Computed values

Crystal & Space group & Method & Remark & Excess enthalpy over a mechanical mixture of Pm-3m CsCdCl3 and Pm-3m CsCdBr3 [meV atom⁻¹] \\
\hline
CsCdBrCl2 & P4/mmm & PBEsol & doubtful: the cell and its end members may not have kept one structure & 5.660 \\